Computed values

| Compound | System | Functional | Remark | Result |
|---|---|---|---|---|
| the reaction RhO(chd)* → RhO* + chd* on Rh(111) | chd: 1,3-cyclohexadiene | optB88-vdW//rev-vdW-DF2 | this method puts whole depositions too far uphill | ΔE of reaction with adsorbates at infinite separation 0.30 eV |
| a-Si3N4 slab terminated by NH2 (4.3 nm⁻²) and NH (4.3 nm⁻²) | reaction [C4H10O3Si]H* + HfCp(NMe2)3 → [C4H10O3Si]Hf(C5H5)(NMe2)2* + HNMe2 (HfCp(NMe2)3 = (cyclopentadienyl)tris(dimethylamido)hafnium) at a full inhibitor layer of butyltrihydroxysilane (bound by Si(nBu)(OH)3 + NH2* → SiC4H11O3* + NH3; 3.4 per nm²), slab cell with a surface area of 1.16 nm² | ωB97M-V//r²SCAN+rVV10 | not checked against measurements; its edge-sharing tetrahedra may be unusually reactive; one patch of a glass that a learned potential made; the slab has a lower form | E(adsorbed products) − E(separated reactants) -1.00 eV |